formula; case; functional; remark; result
bare Ru(10-10) slab; reaction MoOCl4 → MoOCl3* + Cl*, 0.92 nm² cell; r2SCAN+rVV10; "not checked against measurements; other bonds change too; r2SCAN+rVV10's magnetism here may be an artefact"; reaction energy (from the separated reactants to the adsorbed products, with the surface annealed) -7.27 eV
bare cubic TaN(100), distorted; reaction Mo(cht)(CO)3 → Mo(cht)(CO)2* + CO* (Mo(cht)(CO)3 = tricarbonyl(cycloheptatriene)molybdenum), 1.54 nm² cell; r2SCAN+rVV10; "not checked against measurements; a structure isn't fully relaxed; the ideal slab's distortion is peculiar to this cell"; reaction energy (from the separated reactants to the adsorbed products, with the surface annealed) -3.10 eV
amorphous Al2O3 with 7.2 OH per nm²; "reaction O-H* + MoCl5 → O-MoCl4* + HCl at a full inhibitor layer of FC6H4NH2 (bound by FC6H4NH2 + OH* → C6H5NF* + H2O; 3.6 per nm²), 1.11 nm² cell"; r2SCAN+rVV10; "not checked against measurements; one patch of a glass that a learned potential made; the slab has a lower form"; reaction energy (from the separated reactants to the separated products) 0.11 eV
Cl-terminated monoclinic HfO2(-111) (2.3 terminal and 6.9 bridging Cl nm⁻²); reaction Ru(dmbd)(CO)3 → Ru(dmbd)(CO)2* + CO (Ru(dmbd)(CO)3 = tricarbonyl(2,3-dimethylbutadiene)ruthenium), 1.31 nm² cell; rev-vdW-DF2//r2SCAN+rVV10; "not checked against measurements; includes the strain of a crowded layer"; "reaction energy (from the separated reactants to the adsorbed products) 0.90 eV; reaction energy (from the separated reactants to the separated products) 1.07 eV; desorption energy of the gaseous product 0.17 eV"
bare W(110) slab; "reaction Hf(NMe2)4 → C8H23HfN4* + H* (by C-H scission; Hf(NMe2)4 = tetrakis(dimethylamido)hafnium) at a full inhibitor layer of pinacolborane (bound by HBpin → BC6H12O2* + ½ H2; 2.7 per nm²), less one molecule per cell,, 1.48 nm² cell"; optB88-vdW//r2SCAN+rVV10; "not checked against measurements; other bonds change too"; reaction energy (from the separated reactants to the adsorbed products) -1.84 eV
bare Cu(111) slab; "reaction [C3H7O]* + Ru(EtCp)2 → EtCp* + [C3H7O]Ru(EtCp) (Ru(EtCp)2 = bis(ethylcyclopentadienyl)ruthenium) at a full inhibitor layer of isopropanol (bound by iPrOH → C3H7O* + ½ H2; 3.4 per nm²), less one molecule per cell,, 1.48 nm² cell"; optB88-vdW//r2SCAN+rVV10; not checked against measurements; reaction energy (from the separated reactants to the separated products) 2.02 eV
amorphous MoO3 with 4.1 OH/nm² (model of the native oxide on Mo); "reaction [C5H4N]H* + MoCl5 → [C5H4N]MoCl4* + HCl at a full inhibitor layer of pyridine (bound by pyridine → C5H4N* + H*; 2.0 per nm²), 1.46 nm² cell"; rev-vdW-DF2//r2SCAN+rVV10; "not checked against measurements; may be too low, as electrons probably enter the slab's coarsely sampled conduction band; one patch of a glass that a learned potential made"; reaction energy (from the separated reactants to the separated products) -1.67 eV
amorphous WO3 with 4.1 OH per nm² (a model of tungsten's native oxide), carrying the product of O-H* + MoCp2H2 → O-MoH2(C5H5)* + CpH; reaction MoH2(C5H5)* + H2 → MoH3(C5H5)* + H* (with that H on an atom that held the fragment), 1.46 nm² cell; HSE06-D3(BJ)//r2SCAN+rVV10; "not checked against measurements; its electronic state is in doubt; one patch of a glass that a learned potential made"; reaction energy (from the separated reactants to the adsorbed products, with the surface annealed) -0.63 eV
low-cristobalite SiO2(101) carrying 4.9 surface-bound NH2 species per nm²; reaction N-H* + Hf(MeCp)2Me(OMe) → N-Hf(MeCp)2Me* + MeOH (Hf(MeCp)2Me(OMe) = methoxo(methyl)bis(methylcyclopentadienyl)hafnium), 1.63 nm² cell; r2SCAN+rVV10; "not checked against measurements; the gaseous product is hardly bound there; the slab has a lower form; the surface is metastable, as it has a lower form"; reaction energy (from the separated reactants to the adsorbed products) 0.25 eV
bare C54-phase TiSi2(001); "reaction MoCl5 → MoCl4* + Cl* at a full inhibitor layer of ethanol (bound by EtOH → C2H5O* + H*; 5.1 per nm²), less one molecule per cell,, 1.57 nm² cell"; r2SCAN+rVV10; "not checked against measurements; the inhibitors move aside, over an unknown barrier; the slab has a lower form"; reaction energy (from the separated reactants to the adsorbed products) -3.01 eV
fully H-covered 4H-SiC(0001) with one adatom on each top Si site; reaction Si-H* + MoCl5 → Si-MoCl4* + HCl, 0.98 nm² cell; rev-vdW-DF2//r2SCAN+rVV10; "not checked against measurements; on the hexagonally stacked one of this polytype's two terraces"; reaction energy (from the separated reactants to the separated products) 1.55 eV
hydroxylated rutile SnO2(110), with 4.7 terminal OH and 4.7 bridging OH per nm²; "reaction O-[C3H9Si]* + MoO2Cl2 → O-MoOCl2(O[C3H9Si])* at a full inhibitor layer of (dimethylamino)trimethylsilane (bound by SiMe3(NMe2) + H* → SiC3H9* + C2H7N; 2.3 per nm²), less one molecule per cell,, 1.29 nm² cell"; HSE06-D3(BJ)//r2SCAN+rVV10; "not checked against measurements; sensitive to the slab's thickness"; reaction energy (from the separated reactants to the adsorbed products) -0.90 eV
amorphous TiO2 with adsorbed O-MoO2(acac)* (OH density 4.1 per nm²) from the reaction of MoO2(acac)2 with O-H* that releases acetylacetone; reaction MoO2(acac)* + H2 → MoHO2* + Hacac, 1.46 nm² cell; r2SCAN+rVV10; "not checked against measurements; one patch of a glass that a learned potential made; the precursor's own reaction is doubtful"; "reaction energy (from the separated reactants to the adsorbed products) 0.70 eV; reaction energy (from the separated reactants to the separated products) 2.08 eV; desorption energy of the gaseous product 1.38 eV"
a-Si3N4 surface bearing 4.3 NH2 groups and 4.3 NH groups per nm²; "reaction N-H* + Ru(tmm)(CO)3 → N-Ru(CO)3(tmm·H)* (Ru(tmm)(CO)3 = tricarbonyl(trimethylenemethane)ruthenium) at a full inhibitor layer of 1,2-ethanedithiol (bound by ethanedithiol + NH2* → C2H5S2* + NH3; 3.4 per nm²), less one molecule per cell,, 1.16 nm² cell"; ωB97M-V//r2SCAN+rVV10; "not checked against measurements; its edge-sharing tetrahedra may be unusually reactive; one patch of a glass that a learned potential made; the reference layer relaxed to a lower form; the slab has a lower form"; reaction energy (from the separated reactants to the adsorbed products) 0.07 eV
Si0.5Ge0.5(100)-(2×1), with one H on each dimer atom; reaction Si-H* + MoCl5 → Si-MoCl4* + HCl, 1.22 nm² cell; r2SCAN+rVV10; "not checked against measurements; one random arrangement of the alloy"; "reaction energy (from the separated reactants to the adsorbed products) -0.59 eV; reaction energy (from the separated reactants to the separated products) -0.38 eV; desorption energy of the gaseous product 0.21 eV"
bare Co(0001) slab; reaction Ru(acac)3 → Ru(acac)2* + acac* (Ru(acac)3 = tris(acetylacetonato)ruthenium), 1.47 nm² cell; r2SCAN+rVV10; not checked against measurements; reaction energy (from the separated reactants to the adsorbed products, with the surface annealed) -3.50 eV
bare (100) face of TiN; "reaction [C6H6N]* + AlHMe2 → Me* + [C6H6N]AlHMe* (AlHMe2 = hydridodimethylaluminium) at a full inhibitor layer of aniline (bound by aniline → C6H6N* + ½ H2; 4.5 per nm²), less one molecule per cell,, 1.78 nm² cell"; r2SCAN+rVV10; "not checked against measurements; in the adsorbed product the ligand only bridges to the surface"; reaction energy (from the separated reactants to the adsorbed products) -1.45 eV
wz-CoO(0001) with 5.7 bridging OH nm⁻², as a model of the native oxide on cobalt; reaction HfCp2Me2 → Hf(C5H5)2Me* + Me* (HfCp2Me2 = bis(cyclopentadienyl)dimethylhafnium), 1.40 nm² cell; HSE06-D3(BJ)//r2SCAN+rVV10; not checked against measurements; reaction energy (from the separated reactants to the adsorbed products, with the surface annealed) -1.57 eV
hydroxylated (-111) surface of monoclinic ZrO2, with 4.5 bridging OH groups per nm²; reaction Mo(cht)(CO)3 → Mo(cht)(CO)2* + CO (Mo(cht)(CO)3 = tricarbonyl(cycloheptatriene)molybdenum), 1.33 nm² cell; optB88-vdW//r2SCAN+rVV10; not checked against measurements; "reaction energy (from the separated reactants to the adsorbed products) -0.30 eV; reaction energy (from the separated reactants to the separated products) -0.03 eV; desorption energy of the gaseous product 0.27 eV"
bare (110) face of RuO2; reaction HfCl4 → HfCl3* + Cl*, 1.18 nm² cell; optB88-vdW//r2SCAN+rVV10; "not checked against measurements; its electronic state is in doubt; r2SCAN+rVV10's magnetism here may be an artefact"; reaction energy (from the separated reactants to the adsorbed products) -4.16 eV
Mo(110) + (2×1)-O(3-fold hollow) at θ = 1/2; "reaction Hf(NMe2)4 → C8H23HfN4* + H* (by C-H scission, on the surface's metal atoms; Hf(NMe2)4 = tetrakis(dimethylamido)hafnium) at a full inhibitor layer of butanethiol (bound by BuSH → C4H9S* + ½ H2; 5.0 per nm²), 1.82 nm² cell"; rev-vdW-DF2//r2SCAN+rVV10; "not checked against measurements; a product has no bond to the surface, and might desorb"; reaction energy (from the separated reactants to the adsorbed products) 1.12 eV
bare Pt(111); "reaction Ru(cymene)(chd) → C16H21Ru* + H* (by C-H scission; Ru(cymene)(chd) = (1,3-cyclohexadiene)(p-cymene)ruthenium), 1.07 nm² cell"; r2SCAN+rVV10; "not checked against measurements; its electronic state is in doubt"; reaction energy (from the separated reactants to the adsorbed products) -2.98 eV
amorphous Ta2O5 surface bearing 4.7 OH groups per nm²; reaction O-H* + MoCp2H2 → O-MoH(C5H5)2* + H2 (MoCp2H2 = bis(cyclopentadienyl)dihydridomolybdenum), 1.27 nm² cell; ωB97M-V//r2SCAN+rVV10; "not checked against measurements; a structure isn't fully relaxed; one patch of a glass that a learned potential made; the slab has a lower form"; "reaction energy (from the separated reactants to the adsorbed products) -1.17 eV; reaction energy (from the separated reactants to the separated products) -1.08 eV; desorption energy of the gaseous product 0.09 eV"
Si(100)-(2×1), with one NH2 and one H on each dimer, and every NH2 on the same side of the row; reaction N-H* + MoCl5 → N-MoCl4* + HCl, 1.18 nm² cell; r2SCAN+rVV10; "not checked against measurements; other bonds change too; the adsorbed by-product has given its proton to another atom"; "reaction energy (from the separated reactants to the adsorbed products) -1.63 eV; desorption energy of the gaseous product 1.05 eV"